* glassy Zr2Al2O7, reaction Al-O + NH3 → Al-NH2 + H-O of one molecule with one Al-O bond, at one 1.79 Å bond picked for a low product, with the attacked Al bonded to 4 O, and the leaving O to 2 Al and 1 Zr at angles of 112° and 135° to the bond, at the transition state: r2SCAN+rVV10 (remark: a learned potential made the glass; other bonds change too; the attacked bond doesn't fully break) distance from the attacked Al to the leaving O 1.88 Å, distance from the attacked Al to the molecule's N 2.57 Å, distance from the molecule's N to the transferred H 1.50 Å, distance from the leaving O to the transferred H 1.05 Å
* amorphous Si3N4 with 4.3 NH2 and 4.3 NH per nm², reaction Mo(CO)6 → MoC6O6(NH2)* (in which the surface's Si-N bond parts, with what it took from the surface in brackets) at a full inhibitor layer of benzenethiol (bound by PhSH + NH2* → C6H5S* + NH3; 3.4 per nm²), 1.16 nm² cell, gas at 10 Pa: transition-state theory on optB88-vdW//r2SCAN+rVV10 (remark: not checked against measurements; its edge-sharing tetrahedra may be unusually reactive; one patch of a glass that a learned potential made; the slab has a lower form; with estimated vibrations) log10 of the net rate per site in s⁻¹, ignoring competing reactions (150 °C) -29.8, log10 of the net rate per site in s⁻¹, ignoring competing reactions (250 °C) -24.2, log10 of the net rate per site in s⁻¹, ignoring competing reactions (350 °C) -20.4
* the reaction cyclo[C(CHCH3)CHCHCHCH]* → cyclo[C(CHCH2)CHCHCHCH]* + H* on Ni-terminated δ-Ni2Si(100) (axes b < a < c): harmonic transition-state theory on RPBE//rev-vdW-DF2 log10 of the forward rate constant in s⁻¹ (200 °C) 5.1, log10 of the forward rate constant in s⁻¹ (300 °C) 6.4, log10 of the forward rate constant in s⁻¹ (400 °C) 7.4, log10 of the backward rate constant in s⁻¹ (300 °C, per site at unit coverages) 7.4, log10 of the reaction probability per collision from the gas (300 °C) -2.6
* amorphous In-Ga-Zn oxide (In:Ga:Zn = 2:1:2), O atom (neighbours Ga at 1.87 Å (which has 5 O), Zn at 1.97 Å (4 O), In at 2.23 Å (5 O), In at 2.31 Å (6 O); 2.96 Å from the defect) at an O vacancy (charge 0; the missing O was bonded to 2 In and 2 Zn; nearest metals Zn at 1.6 Å, Zn at 1.7 Å, In at 1.9 Å, In at 2.6 Å and Ga at 3.4 Å): LAK on r2SCAN geometries (remark: such values missed their lab check; a learned potential made the glass) quadrupole coupling C_Q of ¹⁷O -1.66 MHz, field-gradient asymmetry η 0.71
* amorphous Zn2SiO4, reaction Si-O + HF → Si-F + H-O of one molecule with one Si-O bond, at one 1.61 Å bond picked as typical, with the attacked Si bonded to 4 O, and the leaving O to 1 Si and 2 Zn at angles of 130° and 139° to the bond: r2SCAN+rVV10 (remark: this method missed its lab check on reaction energies; a learned potential made the glass; other bonds change too; the search is unsure in glasses with a metal; the molecule splits at another bond first; the attacked bond doesn't fully break) free energy of reaction (each gas at 1 bar, 25 °C) 0.17 eV, free energy of reaction (each gas at 1 bar, 400 °C) 0.78 eV, free energy of reaction (each gas at 1 bar, 900 °C) 1.56 eV
* one K atom on free-standing monolayer 1T-PtS2 with one S vacancy in the upper face: r2SCAN+rVV10 (remark: not checked against measurements) barrier to pass through the sheet from where it lands (from above) 5.24 eV, barrier to pass through the sheet from where it lands (from below) 5.06 eV
* Ga dangling bond back-bonded to three N atoms near the interface of SiO2 on the polar faces of Al0.25Ga0.75N, 0.6 Å into the Al0.25Ga0.75N from interface 1, the metal face, (0001), of Al0.25Ga0.75N against SiO2, total charge 0, reaction: Ga• + HCl → Ga-Cl + H: LC-ωPBE (remark: one path at one site in one model; the released atom ends up bonded, not free; an end point may not be fully relaxed; may include a change elsewhere in the stack; more than one step, with one saddle converged; not checked against measurements) reverse barrier 1.03 eV
* baddeleyite-type HfO2, N(O) defect, O site surrounded by 3 Hf atoms averaging 2.08 Å away, m_tot(q = +5) = 0 μB, m_tot(q = +4) = 1 μB: HISS (remark: it has rearranged away from the named sites; an unsure charge correction; the host itself traps this carrier about as well; this method missed its lab check) transition level above valence band (+5/+4) 0.86 eV, transition level below conduction band (+5/+4) 5.71 eV